Computed values

1. Li–B pair (neutral atoms, isolated), vs. E_cm, classical scattering on the repulsive part of V(r), lowest state found: scalar-relativistic PBE0 (remark: not checked against measurements) MTCS at 100 eV 0.727 Å², MTCS at 300 eV 0.302 Å², MTCS at 1000 eV 0.0865 Å², MTCS at 3000 eV 0.0209 Å²
2. a-Si3N4 with 4.3 NH2/nm² and 4.3 NH/nm², reaction [C11H19O2]* + Ru(tmm)(CO)3 → [C11H19O2]Ru(tmm)(CO)2* + CO (Ru(tmm)(CO)3 = tricarbonyl(trimethylenemethane)ruthenium) at a full inhibitor layer of 2,2,6,6-tetramethyl-3,5-heptanedione (enol) (bound by Hthd + NH2* → C11H19O2* + NH3; 1.7 per nm²), 1.16 nm² surface unit cell, gas-phase pressure of 10 Pa: transition-state theory on optB88-vdW//r2SCAN+rVV10 (remark: not checked against measurements; an unconfirmed saddle; its edge-sharing tetrahedra may be unusually reactive; one patch of a glass that a learned potential made; the slab has a lower form; with estimated vibrations) activation energy for reaction out of the adsorbed state from the Arrhenius equation at 250 °C 2.51 eV, log10[k(250 °C)/s⁻¹] for the adsorbed precursor state reacting -10.7, log10(k_rev/s⁻¹) at 250 °C 8.4, log10 of the reaction probability at 250 °C -22.8
3. gaseous BH2(OiPr), name: isopropoxyborane: PBE0-D3(BJ)//ωB97X-D3(BJ) (remark: not checked against measurements) vertical ionisation energy (VIE) 10.75 eV, AIE 9.74 eV
4. reaction Ta(N(CH3)2)2* → Ta(N(CH3)2)* + N(CH3)2* on N-terminated ε-TaN(10-11): r2SCAN+rVV10//rev-vdW-DF2 (remark: this method puts whole depositions too far uphill) reaction energy with each species adsorbed separately 0.20 eV
5. gas-phase ion-pair formation e⁻ + SeCl(NMe2) → Se(NMe2)⁺ + Cl⁻ + e⁻: ωB97M-V//ωB97X-D3(BJ) (remark: not checked against measurements) thermodynamic energy threshold E_thr at 0 K 6.72 eV
6. M-phase (P21/c) ZrO2 (001) film with 4 layers of metal ions and vacuum on both sides, 2 O removed per 27 Å² of each surface, with 2 F added in place of each: r2SCAN+rVV10 (remark: not checked against measurements) effective coordination number (ECN) in cation layer 1 from the surface, top and bottom averaged 6.6, effective coordination number (ECN) in cation layer 2 from the surface, top and bottom averaged 6.8
7. copper disulfide [Pnnm, orthorhombic], at the r2SCAN equilibrium geometry, lattice constants ordered c < a < b: r2SCAN + Boltzmann transport with a constant mean free path (remark: not checked against measurements) transverse orbital magnetoresistance Δρ/ρ at Bλ = 100 T nm (averaged over three axes) 0.33 %, transverse orbital magnetoresistance Δρ/ρ at Bλ = 1000 T nm (averaged over three axes) 12 %, orbital LMR at B × MFP = 100 T nm (mean of three axes) 0.19 %, orbital LMR at B × MFP = 1000 T nm (mean of three axes) 6.6 %
8. substitutional tantalum at the Hf site in the 180° polarization domain wall lying on (010) in Pca2_1 HfO2, tetragonal mode preserved across the wall, polar layers in registry, charge state +1, defect at (0, 0, 0) in the nonpolar parent cell, one defect per 53 Å² of wall, wall motion with O remaining inside its cation tetrahedron: HSE06 on r2SCAN+rVV10 geometries (remark: not checked against measurements; uncorrected for its images' field, which can attract the wall) easier-direction activation barrier for a domain-wall step across the defect 0.405 eV, barrier to the wall stepping through the defect in the less favourable direction 0.450 eV, overall migration barrier of the domain wall past the defect in the easier direction 0.466 eV, overall activation energy for the domain wall to cross the defect, harder direction 0.466 eV
9. formation of rearranged Al(OH2)⁻ and neutral Cl by DEA to AlCl(OH2) in the gas phase: B2GP-PLYP-D3(BJ)//ωB97X-D3(BJ) (remark: not checked against measurements) thermodynamic energy threshold E_thr at 0 K 2.37 eV
10. organosilicate glass (SiCOH) with 25% of the bridging O atoms replaced by CH2 (Si32C16O48H32 supercell), reaction Si-O + HF → Si-F + H-O of one molecule with one Si-O bond, at one 1.62 Å bond picked for a low product, with the attacked Si bonded to 4 O, and the leaving O to 2 Si at an angle of 162° to the bond, with the molecule beside it, before it reacts: r2SCAN+rVV10 (remark: the glass is a bond-switching model) distance between the attacked Si and the leaving O 1.62 Å, distance between the attacked Si and the F of the molecule 3.07 Å, separation of the migrating hydrogen from the molecule-derived fluorine 0.95 Å, d(O_leaving–H_transferred) 3.54 Å
11. Pca2_1 HfO2 (111) slab in vacuum (2 cation layers), polarization along c, per 45 Å² cell: 4 H2O on each side, 1 H⁺ removed from the positive side and added to the negative side: HSE06 on r2SCAN+rVV10 geometries (remark: not checked against measurements; some molecules are loosely bound and turn easily; sensitive to the arrangement of H; the k-mesh can miss a band edge) ionization potential E_vac − E_VBM at the positively polarized surface 6.95 eV, ionisation energy at the polarisation's negative face 5.89 eV
12. aluminum nitride [P63mc, hexagonal], 1/3[1-100](0001) slip, glide set, n-type, free carriers 2×10²⁰ /cm³: PBEsol on r2SCAN geometries (remark: not checked against measurements) unstable stacking fault energy γ_usf with relaxation only normal to the slip plane 2325 mJ/m², generalised stacking fault energy at complete slip, with relaxation restricted to the normal direction 157 mJ/m²
13. the gas-phase dissociative ionization e⁻ + HNEt2 → CH3CH2NHCH2⁺ + CH3 + 2 e⁻, parent molecule: diethylamine: r2SCAN-D4//ωB97X-D3(BJ) thermodynamic energy threshold E_thr at 0 K 8.96 eV
14. 1L-SnTe in the SnS-type phase, after relaxation of an initially polar structure: PBEsol with spin-orbit coupling (remark: not checked against measurements; it has no polar well) energy of the top of the valence band measured from the vacuum level on the upper side, at 0.80 of the distance from Γ to Y -3.949 eV, conduction band minimum relative to the vacuum above (at 0.80 of the way from Γ to X) -3.521 eV
15. the gas-phase dissociation Nb(NH2)⁺ → Nb⁺ + NH2: ωB97M-V//ωB97X-D3(BJ) (remark: not checked against measurements; an atom's spin-orbit lowering may be too small) dissociation energy (T = 0 K) 3.98 eV
16. Si dangling bond with two Ge back bonds and one Si back bond near the interface between a HfO2/SiO2 stack and Si0.75Ge0.25(001) strained to the Si lattice constant, 0.6 Å into the Si0.75Ge0.25 from interface 4, the lower (001) face of Si0.75Ge0.25 against SiO2, total charge -1, reaction: Si-H + H in a bond of the channel → bare Si + H2: HISS (remark: one path at one site in one model; the bonds that change differ from those named; the same calculation in HSE06 missed its lab check) energy of the initial state relative to the neutral dangling bond alone, H2 in the gas and an electron at the conduction edge of Si0.75Ge0.25 -0.85 eV, energy of the transition state relative to the neutral dangling bond alone, H2 in the gas and an electron at the conduction edge of Si0.75Ge0.25 0.43 eV, energy of the final state relative to the neutral dangling bond alone, H2 in the gas and an electron at the conduction edge of Si0.75Ge0.25 -0.04 eV